DFT results

Within HSE06, interstitial C (Cᵢ) diffusion in InP (indium monophosphide) (neutral, unpaired electrons: 2) (remark: If the spin changes on the way, to 0 unpaired electrons, the barrier in r2SCAN could be as low as 1.05 eV; If the spin changes on the way, to 0 unpaired electrons, the barrier in HSE06 could be as low as 1.12 eV) is found to have a barrier to long-range migration in three dimensions of 1.32 eV.
Within HSE06, the (103) facet of tetragonal Ba1 Bi2 Mg2 (space group I4/mmm, no. 139) (terminated by Mg over Bi, from the bulk band edges) is found to have an electron affinity of 3.02 eV.
Within r2SCAN, the (001) facet of tetragonal Se2 Yb1 (space group P4/nmm, no. 129) (terminated by Se over Yb) is found to have a direction-averaged surface stress (tensile positive) of 2.2 N/m.
Within HSE06, Alᵢ in 4H-carborundum (space group P6₃mc, no. 186) (remark: further charges may be stable) is found to have a transition level ε(+/0) measured down from the CBM of 0.05 eV.
As(Ga) in CuAu-ordered GaAlAs₂ (in the growth that favours it most) was studied in r²SCAN with HSE06 band edges, where its defect formation energy of the +2 charge state for EF at the valence band edge equals 0.15 eV, its defect formation energy of the +1 charge state for EF at the valence band edge equals 0.53 eV, its defect formation energy of the 0 charge state for EF at the valence band edge equals 1.35 eV, its defect formation energy of the -1 charge state for EF at the valence band edge equals 3.28 eV and its defect formation energy of the -2 charge state for EF at the valence band edge equals 5.23 eV.
V(Bi) in monoclinic Bi2 Ca1 O4 (space group C2/c, no. 15) (site 8f at 0.08 0.26 0.99) was studied in r²SCAN with HSE06 band edges (remark: further charges may be stable), where its transition level ε(2-/3-) measured from the VBM equals 1.75 eV and its transition level ε(2-/3-) measured down from the CBM equals 1.92 eV.
Within PBE0, the (Ti(Hf)–v(Hf)) defect complex in orthorhombic HfO₂ (hafnium dioxide) (space group Pca2₁, no. 29) (remark: Ti_Hf–v_Hf(-6) may not be converged; Ti_Hf–v_Hf can rearrange into a lower defect; v_Hf(-4) may not be converged; v_Hf can rearrange into a lower defect) is found to have a binding energy for (Ti(Hf)-v(Hf))′′′′′′ formed from Ti(Hf)′′ + v(Hf)′′′′ (energy released on pairing) of -0.96 eV.
Within r²SCAN+U, trigonal Fe3 O14 Si2 Sr3 Ta1 (space group P321, no. 150) is found to have a net magnetization of 0.22 μ_B/atom.
Within HSE06, Ni(Ta) in orthorhombic tritantalum pentanitride (site 8f at 0 0.13 0.56) (remark: further charges may be stable) is found to have a zero-phonon energy for electron capture at a centre of charge -2 of 1.18 eV, a Franck–Condon relaxation energy on electron trapping by the -2 charge state of 0.82 eV, an average vibrational quantum for electron capture by a centre of charge -2 of 68 meV, a Huang–Rhys factor S (lower bound, electron capture, q = -2) of 12.1 and a classical NMP barrier (e⁻ capture, initial charge state -2) of 0.04 eV.
N on Se's site in Sc3In3ZrSe8 (space group R-3m) (site 18h at 0.17 0.83 0.57, in the growth that favours it most) was studied in r²SCAN+rVV10 with HSE06 band edges, where its defect formation energy of the 0 charge state for EF at the valence band edge equals 1.20 eV and its defect formation energy of the -1 charge state for EF at the valence band edge equals 1.20 eV.
Na2SiO2(OH)2·5H2O (space group P21) was studied in r²SCAN+rVV10, where its interlayer binding energy without relaxation of the isolated layer equals 173.9 meV/Å², its interlayer spacing in the crystal equals 5.87 angstrom and its shortest distance between atoms in adjacent layers equals 1.56 angstrom.
V(O) in monoclinic La₂SiO₅ (lanthanum monosilicate) (space group C2/c, no. 15) (site 8f at 0.02 0.09 0.89) was studied in r²SCAN with HSE06 band edges (remark: further charges may be stable), where its transition level ε(-/2-) measured from the VBM equals 6.08 eV and its transition level ε(-/2-) measured down from the CBM equals 0.20 eV.
Within PBE0, P on Si's site next to Si on N's site in β-Si3N4 (space group P63/m) (remark: P_Si–Si_N(-2) can rearrange into a lower defect; P_Si–Si_N can rearrange into a lower defect) is found to have a binding energy for (P(Si)-Si(N))′′ formed from P(Si)′ + Si(N)′ (energy released on pairing) of 3.41 eV.
Interstitial H in Cu2HgSnSe3S (space group Cm) was studied in HSE06, where its transition level ε(+/0) measured from the VBM equals 0.41 eV and its transition level ε(+/0) measured down from the CBM equals 0.00 eV.
The (101̄0) facet of trigonal KScMo₂O₈ (potassium scandium double molybdate) (space group P3̄m1, no. 164) (terminated by O (out of MoO₂) over MoO (out of MoO₂) and 2 O) was studied in r2SCAN, where its E_surf equals 0.58 J/m².
Within r2SCAN, Li on Zn's site next to a vacancy of Zn in InGaZnO4 (space group P2/m) (an ordered alloy) is found to have a ΔE relative to the closest pair (lowest found, q = -3, d = 4.61 Å) of -0.16 eV and a ΔE relative to the closest pair (lowest found, q = -3, d = 4.68 Å) of -0.11 eV.